DFT results

alpha-quartz silicon(IV) oxide [P3_221, #154], sulfur-for-oxygen substitution paired with sodium in an interstitial position, charge 0, spin 1/2, about C1 symmetry by DD-PBE0 on HSE06 geometries → net spin magnetization summed over all Na sites 0.00 electrons, net spin magnetization summed over all O sites 0.33 electrons, net spin magnetization summed over all S sites 0.03 electrons, net spin magnetization summed over all Si sites 0.64 electrons